Simulation summary

Q: What does HSE06 give for V_O–2H complex near the interface of a-Al₂O₃ on a-SiO₂ (in the amorphous Al₂O₃, 5.2 Å away from interface 1) (remark: one site in one model; a nearby site is lower; a lower state of another sort isn't counted; includes a wider rearrangement of the stack; a lower structure may be missing; not checked against measurements)?
A: The H binding energy, positive when bound, referenced to 2 separate H_i 2.1 Å into a-Al₂O₃, EF at mid-gap of a-Al₂O₃ is 2.05 eV.